Simulation summary

We ran r²SCAN on PtScSr in P4/nmm and found that its worst-axis ρ_0λ is 49.4 ×10⁻¹⁶ Ω m².
We ran r²SCAN on AuSr4N in I4_1/a and found that its per-atom electron population of the occupied Au(5d) states is 9.9, its centre of gravity of the occupied Au 5d states with respect to the Fermi energy is -4.56 eV, its per-atom electron population of the occupied N(2p) states is 4.8 and its centre of gravity of the occupied N 2p states with respect to the Fermi energy is -2.27 eV.